Ti3NbAl2 (space group P-3m1), (01-12) surface; r2SCAN; surface energy 2.23 J/m2
BiNb3O9 (space group P21/m), (10-2) facet; r2SCAN; surface energy 0.71 J/m2
RbBa7W8O32 (space group P1), (001) facet; r2SCAN; surface energy 0.39 J/m2
Ag2P3 (space group C2/m), (010) facet; r2SCAN (remark: may be polar); surface energy 0.87 J/m2
Mg4AuHg3 (space group P4/mmm), (104) facet; r2SCAN; surface energy 0.66 J/m2
CuSbTe (space group Pnma), (011) surface; r2SCAN; surface energy 0.38 J/m2
TcCd11As24 (space group C222), (110) facet; r2SCAN; surface energy 0.43 J/m2
Dy3Cu6Sn5 (space group Immm), (130) facet; r²SCAN+rVV10; surface energy 1.22 J/m2
sigma-phase Nb2Al, (211) facet; r2SCAN; surface energy 2.47 J/m2
Y2Ni9Ga (space group Cmmm), (021) surface; r2SCAN; surface energy 2.02 J/m2
Ta2NbRu3 (space group Pmma), (001) facet; r2SCAN; surface energy 2.30 J/m2
Ge3Se4 (space group C2/m), (20-1) facet; r²SCAN+rVV10; surface energy 0.27 J/m2
SrNi2Al9 (space group P6/mmm), (21-31) surface, no spin; r2SCAN; surface energy 1.11 J/m2
Zn17RhW18N36 (space group C2/m), (11-1) surface; r2SCAN (remark: perhaps lowered by a distortion); surface energy 1.98 J/m2
Hf2Si (space group I4/mcm), (110) facet; LDA; surface energy 2.76 J/m2
BeAl2GeN4 (space group I-42m), (110) facet; r2SCAN; surface energy 2.40 J/m2
Li2Ti4O9 (space group P-3c1), (10-12) facet; r2SCAN; surface energy 1.18 J/m2
hR24-WB3 (space group R-3m), (10-14) surface; r²SCAN+rVV10; surface energy 3.69 J/m2
Co4Pd3 (space group R-3m), (0001) facet, non-spin-polarized; r2SCAN; surface energy 1.22 J/m2
LiSiF5 (space group P-1), (01-1) surface; r²SCAN+rVV10; surface energy 0.32 J/m2
Y2GaSn (space group P21/m), (10-1) facet; r²SCAN+rVV10; surface energy 1.03 J/m2
YMg8Cu4 (space group I4/mmm), (211) facet; r2SCAN; surface energy 1.03 J/m2
Cu2MgGeSe4 (space group I-4), (211) surface; r2SCAN; surface energy 0.48 J/m2
Be8AlSn7As16 (space group I-4), (114) facet; r2SCAN; surface energy 0.85 J/m2